Computed values

Task: estimate the HSE06 on r2SCAN geometries result for a Ga atom (bonded to 5 O at 1.85 to 2.03 Å) in amorphous Ga-Zn oxide (Ga:Zn = 2:1) (defect-free, quenched sample 7) (remark: such values missed their lab check; a learned potential made the glass).
Answer: C_Q(⁷¹Ga) 16.1 MHz

Q: What does LAK on r2SCAN geometries give for a Ga atom (with a share of the trapped electrons; neighbours O at 1.85, 1.87 and 1.96 Å; nearest metal In at 2.70 Å; 1.87 Å from the defect) at an O vacancy holding one H (charge -1; as H on metal; the missing O was bonded to 3 In and 1 Ga; nearest metals In at 1.8 Å, Ga at 1.9 Å, In at 2.4 Å, In at 2.8 Å and In at 3.4 Å) in amorphous mixed oxide of indium, gallium and zinc in the atomic proportions 10:1:1 (remark: such values missed their lab check; a learned potential made the glass; it may ionize in a larger cell; metals trap two of the electrons, and in HSE06 such forms are almost never as stable as charge +1; the sign means little, as η is near 1)?
A: The C_Q(⁷¹Ga) is 17.8 MHz and the asymmetry parameter η of the electric field gradient tensor is 0.94.

Q: What does LAK on r2SCAN geometries give for a Ga atom (bonded to 4 O; 3.66 Å from the defect) at an O vacancy holding one H (charge -1; as H on metal; the missing O was bonded to 1 Ga and 3 Zn; nearest metals Zn at 1.7 Å, Ga at 1.8 Å, Zn at 2.1 Å, Zn at 2.1 Å and Ga at 3.4 Å) in amorphous mixed oxide of indium, gallium and zinc in the atomic proportions 1:3:6 (remark: such values missed their lab check; a learned potential made the glass; it may ionize in a larger cell; metals trap two of the electrons, and in HSE06 such forms are almost never as stable as charge +1)?
A: The C_Q(⁷¹Ga) is 19.6 MHz.

Q: What does LAK on r2SCAN geometries give for a Ga atom (bonded to 4 O; 2.83 Å from the defect) at interstitial H (charge -1; as H on metal; nearest metals In at 1.8 Å, Ga at 2.5 Å, Ga at 2.8 Å, Ga at 2.9 Å and Ga at 3.0 Å) in amorphous In-Ga mixed oxide with a molar In-to-Ga ratio of 2:1 (remark: such values missed their lab check; a learned potential made the glass; usually not the lowest form at this charge; includes a lasting rearrangement of the glass)?
A: The C_Q(⁷¹Ga) is 20.5 MHz.

Q: What does HSE06 on r2SCAN geometries give for a Ga atom (bonded to 4 O; 3.90 Å from the defect) at an O vacancy holding one H (charge +1; as H on metal; the missing O was bonded to 4 In; nearest metals In at 2.1 Å, In at 2.2 Å, In at 2.6 Å, In at 2.6 Å and In at 3.7 Å) in amorphous mixed oxide of indium, gallium and zinc in the atomic proportions 3:1:1 (remark: such values missed their lab check; a learned potential made the glass; the sign means little, as η is near 1)?
A: The C_Q(⁷¹Ga) is -26.0 MHz.

Task: estimate the r²SCAN result for a Ga atom (bonded to 4 O; to 5 O without the defect; 1.92 Å from the defect) at an O vacancy (charge +2; the missing O was bonded to 2 Ga and 2 Zn; nearest metals Ga at 1.9 Å, Zn at 2.2 Å, Zn at 2.3 Å, Ga at 3.3 Å and Zn at 3.6 Å) in amorphous Ga-Zn mixed oxide with a molar Ga-to-Zn ratio of 1:1 (remark: such values missed their lab check; a learned potential made the glass; includes a lasting rearrangement of the glass).
Answer: C_Q(⁷¹Ga) -19.7 MHz and asymmetry parameter η of the electric field gradient tensor 0.79

Q: What does r²SCAN give for a Ga atom (bonded to 4 O at 1.83 to 1.87 Å) in amorphous In-Ga mixed oxide with a molar In-to-Ga ratio of 3:1 (defect-free quenched configuration #6) (remark: such values missed their lab check; a learned potential made the glass)?
A: The C_Q(⁷¹Ga) is -14.4 MHz and the asymmetry parameter η of the electric field gradient tensor is 0.87.

Task: estimate the r²SCAN result for a Ga atom (bonded to 5 O; 2.81 Å from the defect) at an O vacancy (charge +2; the missing O was bonded to 1 In and 2 Ga; nearest metals Ga at 2.6 Å, In at 2.6 Å, Ga at 2.8 Å, Ga at 3.0 Å and Ga at 3.2 Å) in amorphous mixed oxide of indium, gallium and zinc in the atomic proportions 1:4:1 (remark: such values missed their lab check; a learned potential made the glass).
Answer: C_Q(⁷¹Ga) -16.7 MHz and asymmetry parameter η of the electric field gradient tensor 0.70

Q: What does HSE06 on r2SCAN geometries give for a Ga atom (neighbours O at 1.76, 1.76 and 1.79 Å; nearest metal Zn at 2.90 Å; 2.37 Å from the defect) at an O vacancy (charge +2; the missing O was bonded to 2 In and 2 Ga; nearest metals Ga at 2.4 Å, In at 2.5 Å, Ga at 2.6 Å, In at 2.9 Å and In at 3.6 Å) in amorphous mixed oxide of indium, gallium and zinc in the atomic proportions 2:3:1 (remark: such values missed their lab check; a learned potential made the glass)?
A: The C_Q(⁷¹Ga) is 67.4 MHz and the asymmetry parameter η of the electric field gradient tensor is 0.06.

Task: estimate the r²SCAN result for a Ga atom (bonded to 4 O; 3.33 Å from the defect) at an O vacancy holding one H (charge -1; as H on metal; the missing O was bonded to 1 In, 1 Ga and 2 Zn; nearest metals Ga at 2.0 Å, Zn at 2.1 Å, Zn at 2.1 Å, In at 2.5 Å and Ga at 3.3 Å) in amorphous In-Ga-Zn oxide (In:Ga:Zn = 3:1:2) (remark: such values missed their lab check; a learned potential made the glass; it may ionize in a larger cell; metals trap two of the electrons, and in HSE06 such forms are almost never as stable as charge +1).
Answer: C_Q(⁷¹Ga) 8.3 MHz and asymmetry parameter η of the electric field gradient tensor 0.72

Q: What does LAK on r2SCAN geometries give for a Ga atom (bonded to 4 O; 3.30 Å from the defect) at an O vacancy holding two H (charge 0; as two H on metals; the missing O was bonded to 1 In, 1 Ga and 1 Zn; nearest metals Zn at 1.8 Å, Ga at 2.1 Å, In at 2.6 Å, Ga at 3.1 Å and Ga at 3.2 Å) in amorphous In-Ga-Zn oxide (In:Ga:Zn = 1:2:1) (remark: such values missed their lab check; a learned potential made the glass)?
A: The C_Q(⁷¹Ga) is 9.4 MHz.

Q: What does LAK on r2SCAN geometries give for a Ga atom (bonded to 4 O and 1 H; to 5 O without the defect; 1.75 Å from the defect) at an O vacancy holding one H (charge -1; as H on metal; the missing O was bonded to 3 Ga; nearest metals Ga at 1.7 Å, Ga at 1.8 Å, Ga at 2.2 Å, In at 3.2 Å and Ga at 3.4 Å) in amorphous In-Ga mixed oxide with a molar In-to-Ga ratio of 1:5 (remark: such values missed their lab check; a learned potential made the glass; metals trap two of the electrons, and in HSE06 such forms are almost never as stable as charge +1)?
A: The C_Q(⁷¹Ga) is 7.6 MHz.

Task: estimate the r²SCAN result for a Ga atom (bonded to 4 O; 3.40 Å from the defect) at an O vacancy holding one H (charge -1; as H on metal; the missing O was bonded to 2 Ga and 1 Zn; nearest metals Zn at 1.8 Å, Ga at 1.9 Å, Ga at 2.1 Å, Zn at 2.7 Å and Ga at 3.4 Å) in amorphous Ga-Zn mixed oxide with a molar Ga-to-Zn ratio of 1:2 (remark: such values missed their lab check; a learned potential made the glass; metals trap two of the electrons, and in HSE06 such forms are almost never as stable as charge +1).
Answer: C_Q(⁷¹Ga) -11.8 MHz and asymmetry parameter η of the electric field gradient tensor 0.80

Q: What does LAK on r2SCAN geometries give for a Ga atom (bonded to 5 O; 3.61 Å from the defect) at an O vacancy (charge 0; the missing O was bonded to 3 Ga; nearest metals Ga at 1.5 Å, Ga at 1.6 Å, Ga at 2.6 Å, In at 3.1 Å and Ga at 3.4 Å) in amorphous In-Ga mixed oxide with a molar In-to-Ga ratio of 1:2 (remark: such values missed their lab check; a learned potential made the glass)?
A: The C_Q(⁷¹Ga) is -17.0 MHz.

Q: What does r²SCAN give for a Ga atom (bonded to 4 O; 3.58 Å from the defect) at an O vacancy (charge +2; the missing O was bonded to 2 Ga; nearest metals Ga at 2.5 Å, Ga at 2.9 Å, Ga at 3.2 Å, Ga at 3.4 Å and Ga at 3.6 Å) in amorphous Ga2O3 (remark: such values missed their lab check; a learned potential made the glass; includes a lasting rearrangement of the glass)?
A: The C_Q(⁷¹Ga) is -16.8 MHz and the asymmetry parameter η of the electric field gradient tensor is 0.67.

Q: What does HSE06 on r2SCAN geometries give for a Ga atom (bonded to 5 O at 1.88 to 2.05 Å) in amorphous Ga-Zn mixed oxide with a molar Ga-to-Zn ratio of 5:1 (defect-free quenched configuration #7) (remark: such values missed their lab check; a learned potential made the glass)?
A: The C_Q(⁷¹Ga) is 19.5 MHz.

Q: What does r²SCAN give for a Ga atom (with a share of the trapped electrons; neighbours O at 1.92, 1.93 and 1.94 Å; nearest metal Zn at 2.45 Å; 1.74 Å from the defect) at an O vacancy (charge 0; the missing O was bonded to 1 In, 1 Ga and 1 Zn; nearest metals Ga at 1.7 Å, Zn at 1.8 Å, Zn at 2.6 Å, In at 2.9 Å and Ga at 3.7 Å) in amorphous mixed oxide of indium, gallium and zinc in the atomic proportions 2:1:2 (remark: such values missed their lab check; a learned potential made the glass)?
A: The C_Q(⁷¹Ga) is -23.8 MHz and the asymmetry parameter η of the electric field gradient tensor is 0.33.

Task: estimate the LAK on r2SCAN geometries result for a Ga atom (bonded to 4 O; 3.79 Å from the defect) at interstitial H (charge -1; as H on metal; nearest metals In at 1.9 Å, In at 2.0 Å, In at 3.0 Å, Zn at 3.5 Å and Zn at 3.6 Å) in amorphous mixed oxide of indium, gallium and zinc in the atomic proportions 2:1:3 (remark: such values missed their lab check; a learned potential made the glass; usually not the lowest form at this charge; includes a lasting rearrangement of the glass).
Answer: C_Q(⁷¹Ga) 11.6 MHz

Q: What does r²SCAN give for a Ga atom (bonded to 4 O; 3.97 Å from the defect) at interstitial H (charge -1; as a hydroxyl; nearest metals Zn at 2.5 Å, Ga at 2.5 Å, Zn at 2.6 Å, Ga at 2.7 Å and Zn at 2.8 Å) in amorphous mixed oxide of indium, gallium and zinc in the atomic proportions 1:1:2 (remark: such values missed their lab check; a learned potential made the glass; metals trap two of the electrons, and in HSE06 such forms are almost never as stable as charge +1; includes a lasting rearrangement of the glass)?
A: The C_Q(⁷¹Ga) is 13.0 MHz and the asymmetry parameter η of the electric field gradient tensor is 0.57.

Q: What does r²SCAN give for a Ga atom (bonded to 5 O at 1.85 to 1.98 Å) in amorphous In-Ga-Zn oxide (In:Ga:Zn = 2:1:1) (defect-free, quenched sample 8) (remark: such values missed their lab check; a learned potential made the glass)?
A: The C_Q(⁷¹Ga) is 9.0 MHz and the asymmetry parameter η of the electric field gradient tensor is 0.51.

Q: What does r²SCAN give for a Ga atom (bonded to 4 O and 1 H; to 4 O without the defect; 1.62 Å from the defect) at an O vacancy holding two H (charge 0; as two H on metals; the missing O was bonded to 3 Ga; nearest metals Ga at 1.6 Å, Ga at 2.1 Å, Ga at 2.4 Å, In at 3.3 Å and Ga at 3.4 Å) in amorphous In-Ga mixed oxide with a molar In-to-Ga ratio of 1:1 (remark: such values missed their lab check; a learned potential made the glass; includes a lasting rearrangement of the glass)?
A: The C_Q(⁷¹Ga) is -19.1 MHz and the asymmetry parameter η of the electric field gradient tensor is 0.26.